{"compound": "BaSrZnTeO6", "space_group": "Cm", "method": "SevenNet-0 (machine-learned potential)", "remark": "doubtful: the cell and its end members may not have kept one structure", "alloy formation enthalpy from the C2/m parent compounds Sr₂ZnTeO₆ and Ba₂ZnTeO₆ [meV per atom]": 13.19}